Simulation summary

With DFT (PBE), we obtain for U2BN [R-3m, #166] a volume per atom of 13.7 Å³ per atom.
With DFT (r2SCAN), we obtain for Li8Cr2O9 [P-1, #2] a volume per atom of 9.7 Å³ per atom.
With HSEsol, we obtain for Cu2Si2S5 [P1, #1] a volume per atom of 18.1 Å³ per atom.
With r2SCAN+U, we obtain for Cs2MnO3 [Cmcm, #63] a volume per atom of 21.0 Å³ per atom.
With DFT (r2SCAN), we obtain for KZn4As3 [Cmcm, #63] a volume per atom of 22.6 Å³ per atom.
Calculations on Rb2NiP2 [Cmcm, #63] with DFT (r2SCAN) yield a volume per atom of 26.9 Å³ per atom.
With DFT (r2SCAN), we obtain for K2Cu3P2 [R-3m, #166] a volume per atom of 26.1 Å³ per atom.
Calculations on ScTa4N5 [R-3m, #166] with DFT (r2SCAN) yield a volume per atom of 10.7 Å³ per atom.
Calculations on LiCuPO4 [I-4, #82] with vdW-DF3-opt2 yield a volume per atom of 11.5 Å³ per atom.
With DFT (r2SCAN), we obtain for MnCoB [Fmmm] a volume per atom of 9.1 Å³ per atom.
Calculations on CaPdAs [P-6m2, #187] (no spin) with DFT (r2SCAN) yield a volume per atom of 21.2 Å³ per atom.
With DFT (r2SCAN), we obtain for Li2Mn3CuP3 [Pmmn, #59] a volume per atom of 15.5 Å³ per atom.